Calculated properties

BaNiS3Ti (space group Cmcm) | r²SCAN | C11 150 GPa | C12 49.6 GPa | C13 27.1 GPa | C22 126 GPa | C23 41.0 GPa | C33 174 GPa
Bi2FeMnO6 (space group P1) | r2SCAN+U | C11 226 GPa | C12 63.1 GPa | C13 89.0 GPa | C22 187 GPa | C23 77.8 GPa | C33 115 GPa
AuInS2 (space group Pccm) | r2SCAN+rVV10 | C11 28.8 GPa | C12 32.1 GPa | C13 9.0 GPa | C22 92.1 GPa | C23 15.9 GPa | C33 84.5 GPa
Ge8Mn11 (space group Pnma) | r²SCAN | C11 182 GPa | C12 19.4 GPa | C13 48.4 GPa | C22 189 GPa | C23 15.2 GPa | C33 187 GPa
CuMn3Pt4 (space group Pmmm) | r²SCAN | C44 116 GPa | C55 114 GPa | C66 112 GPa
As3Sn (space group R-3m) | r²SCAN | C11 106 GPa | C12 29.8 GPa | C13 27.3 GPa | C33 45.3 GPa | C44 21.4 GPa | C14 10.7 GPa
Fe3O24P6Sb2Ti (space group P1) | r2SCAN+U | C45 -0.1 GPa | C46 1.0 GPa | C56 -1.9 GPa
H2O6STh (space group Pnma) | r²SCAN | C11 70.4 GPa | C12 43.7 GPa | C13 24.7 GPa | C22 118 GPa | C23 53.8 GPa | C33 77.9 GPa
Ba4Cu3O6Se (space group Im-3m) | r²SCAN | C11 163 GPa | C12 64.7 GPa | C44 50.8 GPa
Sr2ScTaS6 (space group P21/c) | r²SCAN | C44 46.4 GPa | C55 34.6 GPa | C66 44.8 GPa | C15 -0.8 GPa | C25 0.0 GPa | C35 -2.7 GPa
Al6AuSi4Sr2 (space group R-3m) | r²SCAN | C11 145 GPa | C12 42.5 GPa | C13 36.9 GPa | C33 119 GPa | C44 40.1 GPa | C14 12.2 GPa
CoRh2IrO8 (space group P2/m) | r2SCAN+U | C44 126 GPa | C55 220 GPa | C66 125 GPa | C15 5.6 GPa | C25 -14.9 GPa | C35 6.8 GPa
O4VZn2 (space group C2/m) | r2SCAN+U | C11 204 GPa | C12 49.5 GPa | C13 88.2 GPa | C22 266 GPa | C23 77.0 GPa | C33 198 GPa
As2PPt4Sr2 (space group I-4m2) | r²SCAN | C11 177 GPa | C12 73.6 GPa | C13 87.2 GPa | C33 209 GPa | C44 38.7 GPa | C66 3.8 GPa
Sc4NiPd3 (space group P4/mmm) | r²SCAN | C11 171 GPa | C12 90.7 GPa | C13 96.3 GPa | C33 171 GPa | C44 44.8 GPa | C66 45.2 GPa
MgPt4Zn2Ge (space group P4/mmm) | r²SCAN | C11 249 GPa | C12 147 GPa | C13 145 GPa | C33 233 GPa | C44 63.3 GPa | C66 110 GPa
LaAuGa (space group Imm2) | r²SCAN | C44 34.5 GPa | C55 49.8 GPa | C66 26.4 GPa
Pd9SbSc2 (space group P4/mmm) | r²SCAN | C11 230 GPa | C12 128 GPa | C13 130 GPa | C33 225 GPa | C44 83.4 GPa | C66 82.0 GPa
Ga4Y5 (space group C2/m) | r²SCAN | C46 -2.0 GPa
MnNi6Rh2 (space group C2/m) | r²SCAN | C11 288 GPa | C12 172 GPa | C13 153 GPa | C22 254 GPa | C23 152 GPa | C33 263 GPa
NiTi6N4 (space group Cmcm) | r²SCAN | C44 130 GPa | C55 146 GPa | C66 161 GPa
HfNa2O7Si2 (space group P-1) | r²SCAN | C24 1.5 GPa | C25 8.5 GPa | C26 11.0 GPa | C34 -14.8 GPa | C35 13.3 GPa | C36 11.3 GPa
ordered SrIn1.5Al0.5 (space group P3m1) | r²SCAN | C11 89.7 GPa | C12 30.2 GPa | C13 20.2 GPa | C33 59.1 GPa | C44 43.1 GPa | C14 3.1 GPa
Mg3Rh3Zn2B (space group P-62m) | r²SCAN | C11 218 GPa | C12 110 GPa | C13 71.2 GPa | C33 245 GPa | C44 72.2 GPa